Simulation summary

Task: estimate the r2SCAN with half a core hole result for an O atom (neighbours Ga at 1.86 Å (which has 3 O), Zn at 1.93 Å (4 O), In at 2.15 Å (5 O); 2.1 Å from the defect) at an O vacancy (charge 0; the missing O was bonded to 3 Ga; nearest metals Ga at 1.7 Å, Ga at 1.9 Å, Ga at 2.4 Å, Ga at 2.8 Å and Zn at 3.3 Å) in amorphous InGaZnO4 (cooled at 3 K/ps) (1 eV broadening, energy scale calibrated to ZnO's measured peak) (remark: such values missed their lab check; a learned potential made the glass).
Answer: E_onset (O K-edge, σ = 0.25 Mb) 531.20 eV, E_centroid (O K-edge XAS, 528–548 eV) 538.71 eV and photon energy at the only peak of the oxygen K-edge X-ray absorption spectrum 537.8 eV